DFT results

1. MnFe2Pt2Pd (P4/mmm, no. 123): PET-OMat-S (machine-learned potential) lowest optical phonon at the zone centre (negative if imaginary) 59.63 cm⁻¹
2. Li2InGaSe4 (I-42m): PET-OMAD-S (machine-learned potential) lowest optical phonon at the zone centre (negative if imaginary) 42.82 cm⁻¹
3. Pb2Hg2STe3 (C2/m, no. 12): MACE-MPA-0 (machine-learned potential) lowest optical phonon at the zone centre (negative if imaginary) -47.21 cm⁻¹
4. NpF4 (I41/amd): SevenNet-0 (machine-learned potential) (remark: doubtful: it relaxed to a cell whose proportions differ from the given one's by over 8%) lowest optical phonon at the zone centre (negative if imaginary) 48.89 cm⁻¹